DFT results

Task: estimate the WC result for CsNaPH in P3m1 (remark: without LO-TO splitting).
Answer: highest zone-center phonon frequency 2138 cm-1

Task: estimate the GGA-PBEsol result for RbNCO in R3m.
Answer: lowest optical phonon at the zone centre (negative if imaginary) 103.4 cm⁻¹, mean electronic relative permittivity 2.075, long-wavelength refractive index (mean over directions) 1.441 and birefringence (extraordinary less ordinary index) 0.216